DFT results

The initial uptake of HfCl4 after the inhibitor butylphosphonic acid (100 Pa; a full layer wherever it stays) on bare Cu(111) vs. methylated a-SiO₂ as a SiOCH model (2.8 nm⁻² Si-CH₃, 1.4 nm⁻² OH) (precursor pressure at the surface 10 Pa) was studied in transition-state theory on optB88-vdW//r2SCAN+rVV10 (no better than guessing on published processes) (remark: r2SCAN+rVV10 missed its lab check on sticking probabilities; first steps on ideal surfaces, not a film's selectivity; one patch of a glass that a learned potential made; the limits are for a further step that takes 1 s or no time; the slab may have a lower form; this approach missed its lab check on selectivity; uptake on Cu(111) is rough), where its lower limit of log10 of the uptake rate on Cu(111) over that on SiOCH (150 °C) equals -17.3, its lower limit of log10 of the uptake rate on Cu(111) over that on SiOCH (250 °C) equals -17.3, its lower limit of log10 of the uptake rate on Cu(111) over that on SiOCH (350 °C) equals -17.2, its upper limit of log10 of the uptake rate on Cu(111) over that on SiOCH (150 °C) equals -11.5, its upper limit of log10 of the uptake rate on Cu(111) over that on SiOCH (250 °C) equals -10.0 and its upper limit of log10 of the uptake rate on Cu(111) over that on SiOCH (350 °C) equals -9.0.